Simulation summary

tetragonal PNO (P4̄, no. 81) was studied in DFT-PBEsol, where its energy relative to the I212121 structure equals 100.2 meV/atom.